{"compound": "one Mg atom on a free-standing graphene membrane with an O-substituted one-ring nanopore (6 C atoms missing, 6 rim atoms replaced by O)", "system": "at the first-order saddle point of the penetration path", "method": "r2SCAN+rVV10", "remark": "the spin state depends on the k-mesh", "Hirshfeld-partitioned spin magnetization on Mg [Bohr magnetons]": 0.39, "total spin moment M_tot [Bohr magnetons]": 0.47}